Simulation summary

compound & symmetry & case & theory & Pt self-force constant along the softest principal axis [eV/Å²] & intermediate principal value of the onsite force-constant tensor Φ$_{ii}$ of the platinum atom [eV/Å²] & Pt self-force constant along the stiffest principal axis [eV/Å²] \\
\hline
rutile SnO2 & P42/mnm & Pt on Sn's site, neutral & DFT (PBEsol) & 36.3 & 37.4 & 49.9 \\